clean NiAl(110), surface Ni atom (bonded to 6 Al and 4 Ni, and to O of the adsorbate; 0.1 Å below the adsorbate-free surface's top heavy atom) beside reacted acetic acid (split into C2H3O (on Al and Ni) and OH (on Al and Ni)), surface coverage 1.08 nm⁻² by r2SCAN+rVV10 (remark: other products may be lower) => smallest bond length d(Ni–Al) 2.40 Å, longest Ni–Al bond length 2.62 Å, Ni-Ni bond length (min) 2.77 Å, Ni-Ni bond length (max) 3.01 Å, r(Ni_surf–O_ads) 2.07 Å